{"compound": "AuNiSn2", "space_group": "P-31m", "method": "PBEsol", "remark": "doubtful", "density of states within about 0.4 eV of the Fermi level [states/eV per atom]": 0.445}
{"compound": "WMo2ReSe8", "space_group": "P-6m2", "system": "+2% biaxial strain in the (0001) plane, other dimensions held", "method": "PBE+D3(BJ)", "remark": "doubtful: the average over energy may be far from the value at the Fermi level itself, and can even change the other way", "density of states within about 0.4 eV of the Fermi level [states/eV per atom]": 0.264}
{"compound": "GaIn2As3", "space_group": "Cmcm", "system": "at 1 GPa", "method": "PBEsol", "density of states within about 0.4 eV of the Fermi level [states/eV per atom]": 0.480}
{"compound": "MnS₈Ta₄", "space_group": "P6₃/mmc, no. 194", "system": "+1.5% [11̄00]/[112̄0] shear strain", "method": "PBEsol", "remark": "not the ground state", "density of states within about 0.4 eV of the Fermi level [states/eV per atom]": 0.383, "spin polarisation near the Fermi level [%]": 25.22, "largest spin moment on one atom [μB]": 3.193, "energy relative to the unstrained cell [meV/atom]": 0.921, "shear stress [GPa]": 1.158, "lab value": "unstrained Mn0.25TaS2 (alloy): ordered moment = 4.2 μB (for Mn, 4.2 K)"}
{"compound": "Ta2NbP3", "space_group": "P3m1", "method": "r2SCAN", "density of states within about 0.4 eV of the Fermi level [states/eV per atom]": 0.593}
{"compound": "C₅Ta₃W₃", "space_group": "Cm, no. 8", "system": "in the unit cell of Hf₃W₃C₅", "method": "vdW-DF2", "density of states within about 0.4 eV of the Fermi level [states/eV per atom]": 0.406}
{"compound": "CoFe", "space_group": "Pm3̄m, no. 221", "method": "PBE", "remark": "doubtful: the cells may differ in a second way, such as a distortion that only some of them made, so their differences needn't come from the stated change", "density of states within about 0.4 eV of the Fermi level [states/eV per atom]": 0.702, "spin polarisation near the Fermi level [%]": -54.40, "largest spin moment on one atom [μB]": 2.727, "lab value": "ordered moment = 2.8 μB (for Fe, ordered alloy, approximate, neutron diffraction and magnetization)"}
{"compound": "Mg2Pt", "space_group": "P6222", "system": "-2% biaxial strain in the (10-10) plane", "method": "PBEsol", "density of states within about 0.4 eV of the Fermi level [states/eV per atom]": 0.339, "energy relative to the unstrained cell [meV/atom]": 8.091, "mean in-plane stress, positive in tension [GPa]": -3.596}
{"compound": "GePb₅Sn₂", "space_group": "P3m1, no. 156", "method": "PBEsol", "density of states within about 0.4 eV of the Fermi level [states/eV per atom]": 0.308}
{"compound": "Au₂Ba₃", "space_group": "R3̄, no. 148", "system": "biaxial ε∥ = -2%, (0001) plane", "method": "r²SCAN+SOC", "density of states within about 0.4 eV of the Fermi level [states/eV per atom]": 0.824}
{"compound": "MnTe (manganese telluride)", "space_group": "Cmcm, no. 63", "system": "-2.4% strain applied along the [010] axis", "method": "PBEsol", "density of states within about 0.4 eV of the Fermi level [states/eV per atom]": 0.723, "largest spin moment on one atom [μB]": 3.434, "energy relative to the unstrained cell [meV/atom]": 2.655, "uniaxial stress, positive in tension [GPa]": -1.518, "lab value": "unstrained MnTe (NiAs type, P63/mmc): ordered moment = 5 μB (for Mn)"}
{"compound": "C₂Mo₃N₄Zr₃", "space_group": "P3m1, no. 156", "method": "LDA", "density of states within about 0.4 eV of the Fermi level [states/eV per atom]": 0.434}
{"compound": "Ge₁₁Pb₅", "space_group": "P3m1, no. 156", "system": "biaxial ε∥ = +3%, (0001) plane", "method": "PBEsol", "density of states within about 0.4 eV of the Fermi level [states/eV per atom]": 0.211, "energy relative to the unstrained cell [meV/atom]": 13.85, "mean in-plane stress, positive in tension [GPa]": 2.584}
{"compound": "TiCrC2", "space_group": "R-3m", "method": "LDA", "remark": "doubtful", "density of states within about 0.4 eV of the Fermi level [states/eV per atom]": 0.538}
{"compound": "Ru2Si", "space_group": "Pnma", "method": "PBE", "density of states within about 0.4 eV of the Fermi level [states/eV per atom]": 0.771}
{"compound": "C₉Si₃Sn₄", "space_group": "P3m1, no. 156", "method": "PBE", "density of states within about 0.4 eV of the Fermi level [states/eV per atom]": 0.165}